| crystal | symmetry | method | remark | maximum zone-center phonon frequency (no LO-TO splitting) [1/cm] |
|---|---|---|---|---|
| pyrite-type platinum diphosphide | Pa-3 | PBEsol | without LO-TO splitting | 494 |